Simulation summary

triclinic CoGe2F6 (P-1), using the CrGe2F6 cell parameters
functional: HSE06
calculated band-gap energy: 4.9 eV

Co2Ag2Ir3 (Cm)
functional: HSEsol
remark: doubtful: it relaxed to a cell whose proportions differ from the given one's by over 8%
calculated band-gap energy: 0.0 eV